Simulation summary

LaY3Rh3PtSbTe3 [Amm2, orthorhombic], temperature: 600, bands: hse06, carriers: holes, doping: 19
functional: perturbation theory (r2SCAN)
high-frequency dielectric constant ε∞ used in the AMSET calculation: 16.6